Calculated properties

## Ba3La2Sb4 [P63/mcm]
DFT-r2SCAN results
remark: the magnetic order is undecided
magnetic moment: 0.08 μB per atom

## BaCoPtO4 [Pmc21]
r2SCAN+U results
magnetic moment: 0.00 μB per atom

## PmTaBr8 [P4/mmm]
r2SCAN+rVV10 results
remark: 4f moments left out
magnetic moment: 0.00 μB per atom

## Cr2ZnN [P63/mmc]
DFT-r2SCAN results
magnetic moment: 0.00 μB per atom

## Fe2P-type Pd2Si
DFT-r2SCAN results
magnetic moment: 0.00 μB per atom

## Ti2MnIr [Fm-3m]
DFT-r2SCAN results
magnetic moment: 0.00 μB per atom

## Ba2NiAlN3 [Cmcm]
DFT-r2SCAN results
magnetic moment: 0.00 μB per atom

## Zn2MoTc2N6 [P1]
DFT-r2SCAN results
magnetic moment: 0.00 μB per atom